Calculated properties

formula, space group, system, theory, result
rhombohedral yttrium indium selenide YInSe3, R3m, -, r²SCAN+rVV10, sliding energy barrier 2.72 meV Å⁻²; interlayer sliding barrier (at the harder gap if there are two) 2.72 meV Å⁻²
monoclinic strontium nickel iron oxide Sr16Ni15FeO48, Cm, -, r²SCANh, E_form -1.96 eV/atom
La2Co, C2/m, interstitial C, r²SCAN+rVV10, binding energy for single-C insertion -0.08 eV; volume change on inserting one C atom -3.8 Å3; M_tot(host cell + one C atom) − M_tot(host cell) 0.00 Bohr magnetons
Ga2V4O9, P-3c1, -, r²SCAN, G-modulus 95 GPa; Young's modulus 250 GPa
HfCuSi, Pnma, -, r²SCAN, E_form -0.64 eV/atom
rhombohedral hafnium zirconium nitride HfZrN2(10-14), R-3m, -, the study of adsorption in HSE06+D4 (starting from r²SCAN's structures), H adsorption energy (HSE06+D4) -0.42 eV
cubic LiIrIn2 intermetallic, Fm-3m, neutral lithium vacancy, r²SCAN, M_tot(with vacancy) − M_tot(pristine) 0.00 Bohr magnetons
tetragonal Nb3Cu2 intermetallic, I4/mmm, "(001) facet, slab: large", r²SCAN, E_ads(O) from r2SCAN -1.697 eV